[r²SCAN] Si (Fd-3m), undissociated screw dislocation with interstitial Zn at its core,, Burgers vector 1/2⟨110⟩, line along ⟨110⟩, core structure: glide set, reconstructed with a double period, one defect per 15.4 Å of line (remark: this method missed its lab check; the clean core has a lower form, which was corrected for): binding energy to the dislocation (positive if they attract, Fermi level at mid-gap, charge 0 at the core and +1 in the bulk) = 1.34 eV, binding energy to the dislocation (positive if they attract, charge +2) = 1.02 eV, binding energy to the dislocation (positive if they attract, charge +1) = 1.06 eV, binding energy to the dislocation (positive if they attract, charge 0) = 1.35 eV